In2TeSe (R3m) | r2SCAN+rVV10 | bulk modulus B_0 26 GPa
HfRu3 (Cmcm, no. 63) | r2SCAN | bulk modulus B_0 228 GPa
CSi (P21, no. 4) | r2SCAN | bulk modulus B_0 217 GPa; vs observed: CSi (β (cubic), F-43m): bulk modulus 224 GPa
Li2Mo3Ni2O12 (P-1, no. 2) | r2SCAN+U | bulk modulus B_0 75 GPa
γ-AlTi (P4/mmm, no. 123) | r2SCAN | bulk modulus B_0 114 GPa; vs observed: AlTi (γ, P4/mmm): bulk modulus 110 GPa (298 K)
Sr3Sc2O5Te (P4/mmm) | r2SCAN+rVV10 | bulk modulus B_0 92 GPa
Sb11S18 (P1) | r2SCAN+rVV10 | bulk modulus B_0 18 GPa
MnNi3 (P63/mmc) | r2SCAN | bulk modulus B_0 184 GPa